LiInW2O8 in C2/c, Cl_O (site 4 of 4), on 1 of 32 sublattice sites by r²SCAN+rVV10 => total spin magnetic moment of the cell 1 Bohr magnetons, largest on-site spin moment 0.355 Bohr magnetons